Computed values

| Compound | Space group | Case | Method | Remark | Result |
|---|---|---|---|---|---|
| Nb₂In | I4/mmm | neutral indium on the niobium site, 27-site supercell | r²SCAN | - | largest displacement magnitude among host-lattice atoms 0.084 Å |
| NbMnCoGa(1 1 0) surface | F-43m | 10.4 Å slab | MACE-MPA-0 (machine-learned potential) | - | surface formation energy 1.7 J/m2 |
| SnAt₂ | P6₃mc | 2D sheet, layer number N = 1 | r²SCAN | doubtful: it includes the strain energy of another functional's geometry | formation energy from the elements -0.6 eV atom⁻¹ |
| Zn₅S₂SeTe₂ | Cm | neutral sulfur-site vacancy (site 1 of 2), supercell size: 30 atoms, reference: pure elements | HSE06 | - | defect formation energy 3.8 eV |
| Pb4S2SeTe | P-1 | neutral Se vacancy, 32-atom cell, from the pure elements | SevenNet-0 (machine-learned potential) | - | defect formation energy 1.4 eV |
| U₂Fe₂Sn | P4/mbm | - | PBEsol | - | mean density of states in a window of roughly ±0.2 eV centred on E_F 0.866 states/eV per atom |
| In₄Al₃PAs₆ | R3m | neutral aluminum on the arsenic site (site 3 of 6), 42-site supercell | HSE06 | doubtful: the moment doesn't fit the electron count, so bands are partly filled on this k-mesh | calculated energy gap between occupied and unoccupied states 0.000 eV; M_tot per cell 1 μB; highest spin magnetic moment among all atomic sites 0.136 μB |
| CsRb₂TaS₂Se₂ | Fmm2 | - | r²SCAN | - | CBM effective mass 1.11 m_0 |
| Cd2Hg3ZnS6 | P3m1 | As substituting for S (site 5 of 6), 1 in 24 | r²SCAN | doubtful: the moment doesn't fit the electron count, so bands are partly filled on this k-mesh | M_tot per cell 0.778 μB; highest spin magnetic moment among all atomic sites 0.245 μB |
| Zr₂Ir₃In₂ | R-3m | neutral iridium-site vacancy (11-fold site), supercell size: 28 atoms, reference: pure elements | PET-OMat-S (machine-learned potential) | - | defect formation energy 2.0 eV |
| V₄SiSb₂ | I4/mcm | - | r²SCAN | - | mean density of states in a window of roughly ±0.4 eV centred on E_F 0.782 states/eV per atom |
| Zr₂AuAg(1 1 0) surface | P4mm | 7.4 Å slab | r²SCAN | - | work function 4.1 eV |
| In6GaAs2Sb5 | R3m | - | PBEsol | - | C33 87.43 GPa; C44 19.42 GPa; VRH Poisson's ratio 0.299; empirical Vickers hardness estimate 3.207 GPa |
| Ti₂Mo₆CN₃ | C2 | phosphorus substitutional on nitrogen (next to 6 Mo), 1 of 9 replaced | HSE06 | - | mean density of states in a window of roughly ±0.4 eV centred on E_F 0.375 states/eV per atom |
| WIr₂Ga(1 1 0) surface | P4/mmm | 10.0 Å slab | MS-PBEl | doubtful | mean density of states in a window of roughly ±0.2 eV centred on E_F 0.617 states/eV per atom |
| Co5CuGa4 | P4/mmm | (110) surface, 8.0 Å film | BEEF-vdW | - | magnetization M 0.3 μ_B/atom |
| Be₂Ge₂PSbAs₂ | C2 | - | PBEsol | - | formation energy from the elements -0.1 eV atom⁻¹ |
| Cu₄Zn₃ | I4/mmm | gallium substitutional on zinc (next to 6 Cu and 8 Zn), 1 of 15 replaced | PET-OMAD-S (machine-learned potential) | - | ΔE_sub 0.0 eV |
| HgSbP | P3m1 | sulfur substitutional on phosphorus, 1 of 24 replaced | r²SCAN | - | mean density of states in a window of roughly ±0.4 eV centred on E_F 0.290 states/eV per atom |
| WMoNbC₃ | Pm | - | r²SCAN | - | mean density of states in a window of roughly ±0.4 eV centred on E_F 0.442 states/eV per atom; arithmetic mean of the Voigt and Reuss shear moduli 203.0 GPa; Hill Young's modulus E_H 508.7 GPa; VRH Poisson's ratio 0.253; v_L (polycrystal) 7.641 km/s; polycrystalline shear wave velocity 4.394 km/s |
| SnGe6Si | Amm2 | neutral Ge-on-Sn antisite, 32-atom cell | r²SCAN | - | calculated energy gap between occupied and unoccupied states 0.000 eV |
| BaPbO₂ | Pmc2₁ | - | HSE06+D3 | - | mean atomic volume 20 Å³ per atom |
| Pt₁₁Al₅ | P2/m | palladium substitutional on platinum (site 1 of 7), 1 of 22 replaced | PBEsol | - | mean density of states in a window of roughly ±0.4 eV centred on E_F 0.357 states/eV per atom |
| CsHgBrI₂(0 1 0) surface | P2₁/m | 16.8 Å slab | SCAN | doubtful: it includes the strain energy of another functional's geometry | surface formation energy 0.1 J/m2 |